r²SCAN+rVV10 with independent particles and G0W0's gap, at long wavelengths predicts that NaBaSb (#189) has an independent-particle birefringence Δn in the long-wavelength limit of 0.016 and a zero-frequency IPA refractive index n(0) of 2.77.
r²SCAN+rVV10 gives CsGeI<sub>2</sub>Br (#6) an electron density-of-states effective mass of 0.36 mₑ, a minimum directional electron effective mass of 0.07 mₑ, an effective electron mass m<sub>n</sub>* in the direction of largest mass of 1.06 mₑ, an energy separation to the next conduction band at the CBM of 0.12 eV, a m*<sub>DOS</sub>,h of 0.11 mₑ and an effective hole mass m<sub>h</sub>* along the direction of smallest mass of 0.07 mₑ.
r²SCAN with independent particles and r²SCAN's gap, where absorption reaches 1 per μm gives Ag<sub>2</sub>SrO<sub>2</sub> (#141) an optical absorption edge taken at α = 1 μm⁻¹ of 2.37 eV.
r²SCAN+U predicts that LiLaO<sub>2</sub> (#166) has a mass density of 4.13 g cm⁻³ and an energy relative to competing phases of 120 meV/atom.
r²SCAN with independent particles and G0W0's gap, where absorption reaches 1 per μm predicts that CaAl<sub>2</sub>Se<sub>4</sub> (#97) (remark: by direct transitions alone, 0.20 eV above the indirect gap) has an optical absorption edge taken at α = 1 μm⁻¹ of 4.73 eV.
DFT-PBEsol gives Pd<sub>6</sub>Zn<sub>2</sub>SiP (#99) (wavelength: 532, thickness: 10) a CIELAB chroma of 12, a solar absorptance α<sub>s</sub> (flat surface) of 37 %, a T<sub>vis</sub> (daylight, 10 nm thick film) of 35 %, a bandwidth of hyperbolic dispersion of 0.00 eV and a reflectivity difference ΔR between polarisations at λ = 532 nm of 7 points.
HSE06, of the electrons alone, at long wavelengths predicts that KF3 (R-3m) has a birefringence of 0.457 and a refractive index of 1.396.
DFT-r2SCAN gives Li<sub>2</sub>TeCl<sub>6</sub> (#162) a mass density of 2.90 g cm⁻³ and an atomization energy per atom of 2.74 eV per atom.
r²SCAN+rVV10 predicts that RhReAs2Te2 (Pc) has a magnetic moment per atom of 0.00 μB per atom.
DFT-r2SCAN predicts that PdAlGe (F-43m) has a formation enthalpy of -0.45 eV per atom.
DFT-r2SCAN gives PdGeS (#29) a mass density of 6.77 g cm⁻³, an energy relative to competing phases of -29 meV/atom and an atomization energy per atom of 4.14 eV per atom.
DD-r²SCANH gives calcite-type aluminium orthoborate (#167) a computed VBM–CBM gap of 10.13 eV.
LDA, an upper bound predicts that Na3YF6 (R3) has an energy gain from the polar distortion of 10.2 meV/atom and a ferroelectric switching barrier of 37.0 meV/atom.
r²SCAN, of the electrons alone, at long wavelengths predicts that La2(CN2)NCl (Cmmm) has a refractive index of 2.175 and a birefringence of 0.097.
DFT-r2SCAN gives TaVH<sub>4</sub> (#123) a mass density of 9.31 g cm⁻³, an energy relative to competing phases of 14 meV/atom, an atomization energy per atom of 3.87 eV per atom and a DOS at E<sub>F</sub> of 0.27 per eV per atom.
DFT-r2SCAN gives Zr<sub>3</sub>NiO (#63) a formation enthalpy of -1.40 eV per atom.
DFT-r2SCAN predicts that β-cuprous azide has a magnetic moment per atom of 0.00 μB per atom.
r²SCAN+rVV10 gives NaCaIBr<sub>2</sub> (#12) a volume of 34.1 Å³ per atom.
r²SCAN+rVV10 predicts that LaSbTe (#129) has a mass density of 6.89 g cm⁻³, an energy relative to competing phases of 13 meV/atom, an atomization energy per atom of 4.64 eV per atom and a DOS at E<sub>F</sub> of 0.15 per eV per atom.
DFT-r2SCAN predicts that Na3Cd2TaO6 (C2/m) has a mass density of 6.31 g cm⁻³, an energy relative to competing phases of 38 meV/atom and an atomization energy per atom of 4.59 eV per atom.
anisotropic Eliashberg theory in PBEsol gives ordered K<sub>0.5</sub>Na<sub>1.5</sub>Ra (#194) a superconducting critical temperature T<sub>c</sub> (anisotropic Migdal–Eliashberg) of 0.0 K.
DFT-r2SCAN predicts that MgIrCuBe (#216) has a volume of 12.5 Å³ per atom.
DFT-r2SCAN gives LaMnCuGe2 (P4/nmm) a mass density of 7.06 g cm⁻³, an energy relative to competing phases of 7 meV/atom, an atomization energy per atom of 4.38 eV per atom and a DOS at E<sub>F</sub> of 0.42 per eV per atom.
DFT-r2SCAN gives diniobium pentoxide (Nb<sub>2</sub>O<sub>5</sub>) (#5) a CBM effective mass of 1.21 mₑ. In experiments on Nb2O5 (phase not stated), the electron mass is 3 m_e (density-of-states).